DFT results

compound, symmetry, system, functional, theoretical band gap [eV]
CuAgC4N6, Amm2, "+2% biaxial strain in the (001) plane, other dimensions held", r²SCAN0, 4.60